{"formula": "orthorhombic SeSn", "sg": "Pnma, #62", "case": "+4.5% shear deformation between [100] and [001]", "xc": "SG4", "mh* (harmonic average over directions) [mₑ]": 0.275, "expt.": "unstrained SeSn (orthorhombic, Pnma): hole mass = 0.15 m_e (density-of-states)"}
{"formula": "Be2Sn2P3As", "sg": "C2", "xc": "r²SCAN", "mh* (harmonic average over directions) [mₑ]": 0.230, "Voigt–Reuss–Hill shear modulus [GPa]": 52.90, "polycrystalline Young's modulus (Hill) [GPa]": 128.9, "isotropic Poisson ratio (VRH)": 0.218, "polycrystalline longitudinal sound velocity [km s⁻¹]": 5.841}
{"formula": "monoclinic Ag₂Al₂S₃Te", "sg": "C2, #5", "case": "under uniaxial strain of +1.6% in the [001] direction, other dimensions fixed", "xc": "GGA-PBEsol", "remark": "doubtful", "mh* (harmonic average over directions) [mₑ]": 0.431}
{"formula": "tetragonal AsMg₂Na₂P", "sg": "P4̄m2, #115", "xc": "vdW-DF-C09", "mh* (harmonic average over directions) [mₑ]": 0.302}
{"formula": "orthorhombic GaNOZn", "sg": "Pca2₁, #29", "case": "+1.5% [100] uniaxial strain", "xc": "GGA-PBEsol", "mh* (harmonic average over directions) [mₑ]": 0.423, "energy relative to the unstrained structure [meV per atom]": 1.583, "uniaxial stress (tension positive) [GPa]": 3.053}
{"formula": "orthorhombic BrClFH₃Pb", "sg": "Pnma, #62", "xc": "r2SCAN+D3(BJ)", "mh* (harmonic average over directions) [mₑ]": 2.674}
{"formula": "alpha-NiMoO4", "sg": "C2/m", "xc": "HSE", "remark": "doubtful", "mh* (harmonic average over directions) [mₑ]": 1.558}
{"formula": "hexagonal Bi₂O₉Si₃", "sg": "P6₃/m, #176", "case": "-2.4% [11̄00] uniaxial strain", "xc": "r²SCAN", "mh* (harmonic average over directions) [mₑ]": 1.908, "energy relative to the unstrained structure [meV per atom]": 3.513, "uniaxial stress (tension positive) [GPa]": -3.227}
{"formula": "rhombohedral Cl₃PbRb", "sg": "R3̄c, #167", "case": "at the lattice parameters of RbPbBr₃", "xc": "DFT-LDA", "mh* (harmonic average over directions) [mₑ]": 0.329}
{"formula": "tetragonal BiO₄Y", "sg": "I4₁/amd, #141", "case": "under biaxial strain of -1.6% in the (001) plane", "xc": "GGA-PBEsol", "remark": "doubtful", "mh* (harmonic average over directions) [mₑ]": 0.665}
{"formula": "In2Al3PAs4", "sg": "Imm2", "xc": "r²SCAN", "mh* (harmonic average over directions) [mₑ]": 0.225}
{"formula": "trigonal AlAsInP", "sg": "P3m1, #156", "case": "-3% [11̄00] uniaxial strain", "xc": "MGGAC", "mh* (harmonic average over directions) [mₑ]": 0.323}